Calculations on triclinic MgTiZn3 in P-1, triclinic with DFT (r2SCAN) yield a product of resistivity and electron mean free path along the least favourable axis of 30.6 ×10⁻¹⁶ Ω m².
With DFT (r2SCAN), we obtain for Ba2Pd3AuGe4 in P-4m2 a product of resistivity and electron mean free path along the least favourable axis of 49.1 ×10⁻¹⁶ Ω m².
With DFT (r2SCAN), we obtain for LaCu3Al2 in Cmmm a product of resistivity and electron mean free path along the least favourable axis of 14.6 ×10⁻¹⁶ Ω m².
Calculations on rhombohedral PdAl with DFT (r2SCAN) yield a product of resistivity and electron mean free path along the least favourable axis of 39.9 ×10⁻¹⁶ Ω m².